formula  symmetry  case  functional  remark  result
Pt₃TiTeSe₇  Cm  biaxial ε_∥ = +1.6%, (001) plane  HSE06+D3(BJ)  -  density of states within about 0.4 eV of the Fermi energy 0.061 states/eV per atom
SnHfSe4  P-42c  -  DFT (PBEsol)  -  density of states within about 0.4 eV of the Fermi energy 0.236 states/eV per atom
Zr-Nb-Pt compound ZrNb₃Pt₈  Immm  -  r2SCAN meta-GGA  -  density of states within about 0.4 eV of the Fermi energy 0.373 states/eV per atom
Bi₂SbS₄  Imma  -  DFT (PBEsol)  -  density of states within about 0.4 eV of the Fermi energy 0.330 states/eV per atom; arithmetic mean of the Voigt and Reuss shear moduli 14.82 GPa; aggregate Young's modulus Y (VRH) 40.61 GPa; polycrystalline Poisson's ratio ν (Hill average) 0.370; longitudinal wave speed c_L in a polycrystal 3.423 km/s; transverse wave speed c_T in a polycrystalline solid 1.554 km/s
La-Ni-Ga compound La₂NiGa₁₀  I4/mmm  biaxial ε_∥ = +3%, (100) plane  r2SCAN meta-GGA  -  density of states within about 0.4 eV of the Fermi energy 0.255 states/eV per atom; mean in-plane stress σ_∥ (positive = tensile) 3.606 GPa
Al₃P₂As  C2/m  ordered C2/m structure  r2SCAN meta-GGA  -  density of states within about 0.4 eV of the Fermi energy 0.282 states/eV per atom; energy relative to the Immm ordering 0.576 meV per atom
niobium cobalt germanide NbCoGe  Pnma  -  DFT (PBEsol)  -  density of states within about 0.4 eV of the Fermi energy 0.610 states/eV per atom
Ir-Co-Ni-Al compound IrCoNi₂Al₄  Pmm2  -  DFT-LDA  -  density of states within about 0.4 eV of the Fermi energy 0.471 states/eV per atom
IrRh3Al12  Imm2  +1.8% shear strain between [100] and [001]  DFT (PBEsol)  -  density of states within about 0.4 eV of the Fermi energy 0.223 states/eV per atom; ΔE vs. the undeformed cell 0.437 meV per atom; shearing stress 0.570 GPa
Co6Zn2CdSi3  Cmmm  -  EV93  -  density of states within about 0.4 eV of the Fermi energy 0.573 states/eV per atom
lanthanum silver sulfide La₄AgS₇  C2/m  biaxial ε_∥ = +2.4%, (010) plane  DFT (PBEsol)  doubtful: a missing or small moment may come from starting with too little spin, or none  density of states within about 0.4 eV of the Fermi energy 0.060 states/eV per atom
C₂₆H₁₂Cl₄GaTe₁₄  P2₁/m  -  r²SCAN+D3(BJ)  doubtful: the average over energy may be far from the value at the Fermi level itself, and can even change the other way  density of states within about 0.4 eV of the Fermi energy 0.060 states/eV per atom
magnesium nickel oxide MgNi₃O₄  Pm3̄n  -  OFR2  -  density of states within about 0.4 eV of the Fermi energy 0.286 states/eV per atom
CoAu2CuGe2  Immm  -  SOGGA  -  density of states within about 0.4 eV of the Fermi energy 0.618 states/eV per atom
Mn6Fe3Co2Ni  Cm  +1% biaxial strain in the (001) plane  r2SCAN meta-GGA  -  density of states within about 0.4 eV of the Fermi energy 1.290 states/eV per atom; ΔE vs. the undeformed cell 3.362 meV per atom; mean in-plane stress σ_∥ (positive = tensile) 5.120 GPa
Ta-Nb-Mo compound TaNb₂Mo₃  I4/mmm  ordered I4/mmm structure with 67% unlike-atom pairs  N12  -  density of states within about 0.4 eV of the Fermi energy 0.754 states/eV per atom
Y6AsBi3Sb2  C2  +3% uniaxial strain along [100], other dimensions held  TASK  -  density of states within about 0.4 eV of the Fermi energy 0.070 states/eV per atom
Sr2YScAu4Zn4  C2/m  -  BLYP  -  density of states within about 0.4 eV of the Fermi energy 0.680 states/eV per atom
Fe-Cu-Pt-Ni compound Fe₃CuPtNi₇  Pmmm  -  AM05  -  density of states within about 0.4 eV of the Fermi energy 0.935 states/eV per atom; spin polarization near the Fermi level -61.92 %; highest spin magnetic moment among all atomic sites 2.901 μB
Ta₂Nb₂SiC₂  R3m  ordered R3m structure with 43% unlike-atom pairs  mTASK  -  density of states within about 0.4 eV of the Fermi energy 0.533 states/eV per atom
Mg-Sc-Ti-Ni compound MgScTi₄Ni₆  I4/mmm  uniaxially strained by -0.8% along [110]  DFT (PBEsol)  -  density of states within about 0.4 eV of the Fermi energy 1.040 states/eV per atom; ΔE vs. the undeformed cell 0.284 meV per atom; σ (uniaxial, tension positive) -0.676 GPa
manganese aluminum silicide Mn₂AlSi  I4/mmm  AFM stacking of FM (110) layers  DFT (PBEsol)  -  density of states within about 0.4 eV of the Fermi energy 0.936 states/eV per atom; highest spin magnetic moment among all atomic sites 1.348 μB; energy referenced to the solution from a ferromagnetic initial guess 6.98 meV per Mn atom
Hf-Fe-Ni compound Hf₂FeNi₉  P4/mmm  -  r2SCAN meta-GGA  -  density of states within about 0.4 eV of the Fermi energy 0.348 states/eV per atom; spin polarization near the Fermi level -48.58 %; highest spin magnetic moment among all atomic sites 3.352 μB
gallium bismuth selenide GaBiSe₂  P1̄  at the lattice parameters of GaBiS₂  DFT (PBEsol)  -  density of states within about 0.4 eV of the Fermi energy 0.151 states/eV per atom
Ta11W  Cmmm  +3% biaxial strain in the (001) plane  DFT (PBEsol)  -  density of states within about 0.4 eV of the Fermi energy 1.246 states/eV per atom; ΔE vs. the undeformed cell 24.63 meV per atom; mean in-plane stress σ_∥ (positive = tensile) 6.959 GPa
indium telluride In₅Te₆  C2/m  biaxial ε_∥ = -4.5%, (010) plane  WC  -  density of states within about 0.4 eV of the Fermi energy 0.300 states/eV per atom
Ti₈SiC₃  R3̄m  -  DFT (PBEsol)  -  density of states within about 0.4 eV of the Fermi energy 0.700 states/eV per atom
Fe2CoPt3  Cmmm  at 20 GPa  vdW-DF2  -  density of states within about 0.4 eV of the Fermi energy 1.010 states/eV per atom; spin polarization near the Fermi level -26.95 %; highest spin magnetic moment among all atomic sites 2.762 μB
Ta7Pt6  R-3m  -  HSE06 hybrid DFT  -  density of states within about 0.4 eV of the Fermi energy 0.505 states/eV per atom
TaVSi₆C₈  Pm  uniaxially strained by +1.5% along [100]  optB88-vdW  -  density of states within about 0.4 eV of the Fermi energy 0.240 states/eV per atom; spin polarization near the Fermi level 2.29 %; highest spin magnetic moment among all atomic sites 0.545 μB
scandium vanadium boride ScV₂B₆  P6/mmm  ordered P6/mmm structure with 42% unlike-atom pairs  LAK  -  density of states within about 0.4 eV of the Fermi energy 0.284 states/eV per atom
Hf3Co8Cu  R3m  -  DFT (PBEsol)  -  density of states within about 0.4 eV of the Fermi energy 1.263 states/eV per atom; spin polarization near the Fermi level -32.62 %; highest spin magnetic moment among all atomic sites 0.849 μB